DFT results

1. bare monoclinic HfO2(-111), C atom (bonded to 3 F and C; one of 2 alike) of intact adsorbed hexafluoroacetylacetone (enol), coverage 0.76 per nm²: HSE06 ΔSCF on r²SCAN+rVV10 geometries (remark: not checked against measurements; at best metastable, as a reacted form is lower) C 1s XPS chemical shift vs. gas-phase Hhfac (reference C bound to 3 F and C, heavy-neighbor distances 1.34, 1.34, 1.34 and 1.52 Å) -1.48 eV
2. S-for-O substitution at the (213̄0) 180° domain wall of wurtzite-structure ZnO, stepped IDB* (a kink each 2½ cells), propagating through movement of those kinks, net defect charge 0, one defect in each 89 Å² of wall: HSE06 on r²SCAN+rVV10 geometries (remark: not checked against measurements) energy of attraction between the defect and the domain wall (negative if they repel) 0.016 eV, absolute difference in defect energy between the two domains 0.001 eV
3. the first intermediate in the aqueous cleavage of the Si-O bond of Si(OSiH3)2(OH)-OSiH3 (a cluster model of SiO2) by NH2O⁻, 3 further explicit waters, etchant at 1 mol/L, associative path; at this point: adduct: B3LYP-D4/C-PCM Si–O(leaving group) distance 1.685 angstrom
4. the reaction Co(CO)* → Co* + CO* on Co/Si-terminated CoSi2(110): rev-vdW-DF2 Co–C distance in the transition state, breaking bond 2.11 angstrom, TS imaginary mode frequency with a frozen slab (absolute value) 212 cm⁻¹, net charge on the adsorbate at the saddle point (Bader partitioning) -0.46 e, ZPE difference between transition state and initial state -0.04 eV
5. amorphous In-Ga-Zn oxide (In:Ga:Zn = 10:1:1), O atom (bonded to 4 In at 2.11 to 2.35 Å) (the lower in coupling of 2 such), defect-free, quenched sample 4: HSE06 on r²SCAN geometries (remark: such values missed their lab check; a learned potential made the glass) ¹⁷O NMR quadrupolar coupling parameter C_Q 2.63 MHz
6. amorphous InGaZnO₄ cooled from the melt at 3 K/ps, O vacancy (charge +1; the missing O was bonded to 1 In, 1 Ga and 2 Zn; nearest metals Ga at 1.6 Å, In at 2.1 Å, Zn at 2.5 Å, Zn at 2.5 Å and Zn at 3.7 Å): LAK on r²SCAN geometries (remark: not checked against measurements; a learned potential made the glass; this form is never the stable one in HSE06) overall ESR hyperfine broadening from In, Ga and H nuclei (standard deviation σ) 99.7 mT, second-moment width √M2 of the full In, Ga and H ESR hyperfine envelope omitting the nucleus with the largest share of M2 27.3 mT, normalized participation ratio of the spin density (~170-atom cell) 0.035
7. gas-phase H₂ activation by IrCl₃ through oxidative addition to yield IrH₂Cl₃: CCSD(T)//ωB97X-D3(BJ) (remark: the same calculation in ωB97M-V missed its lab check on activation energies; DFT didn't confirm the whole path; strong spin-orbit coupling is left out; its basis overbinds saddles with such heavy atoms, so the barrier is probably too low) H(TS) − ΣH(isolated starting reactants) at 298 K for step 2 of 2 on the singlet path -41.0 kJ mol⁻¹
8. Rh (space group Fm-3m), free-standing 0.76 nm thick (100) film, 4 atomic layers, with 6.9 F atoms/nm² adsorbed in an ordered layer on the top face: PBEsol on rescaled r²SCAN geometries (remark: this method missed its lab check on elements' work functions) (Φ_top + Φ_bottom)/2 5.81 eV
9. transition state for MoCl₅ + Si(CH₃)(OSiH₃)₃ → Mo(CH₃)Cl₄ + SiCl(OSiH₃)₃ in the gas phase, doublet path; second reactant: a molecular model of a methyl; surface modeled: a low-k organosilicate: ωB97X-D3(BJ) Si-Cl distance (forming bond) 2.64 angstrom, Mayer bond order of the forming Si-Cl bond 0.41
10. CuAu-ordered GaAlAs₂ (space group #115), Co atom occupying an Al lattice site (CoAl), ordered alloy, at the chemical-potential limit that minimizes the defect formation energy, μ_Co = -0.17 eV and μ_Al = -0.91 eV referenced to the elements: r²SCAN with HSE06 band edges (remark: not checked against measurements) defect formation energy ΔHD,q (q = +2, EF = EV) 1.64 eV, defect formation energy ΔHD,q (q = 0, EF = EV) 1.64 eV, defect formation energy ΔHD,q (q = -1, EF = EV) 1.90 eV, defect formation energy ΔHD,q (q = -2, EF = EV) 3.84 eV, formation energy (EF = Eg/2) 0.98 eV
11. NH₃(ads) → NH₂(ads) + H(ads) on Ru(101̄5) at a C₂H₅ precoverage of 5.9 nm⁻², 1.35 nm² surface supercell: rev-vdW-DF2 (remark: not checked against measurements; the layer rearranges into a lower form than its reference; the layer has a lower arrangement that the search missed; the search may have missed a lower arrangement of the layer) ΔE_rxn (species adsorbed separately) -0.49 eV
12. TiN/Ga₀.₆₇Sc₀.₃₃N/TiN stack in short circuit ((0001)-oriented wurtzite film, N-terminated (111) electrodes), single-domain film of 8 cation layers, zigzag-chain ordering of the minority cation, abrupt interfaces, rocksalt TiN coherently strained to the film: RPBE on r²SCAN+rVV10 geometries (remark: not checked against measurements) electric field in the film perpendicular to the interfaces (positive in the polarisation direction) -3.1 MV/cm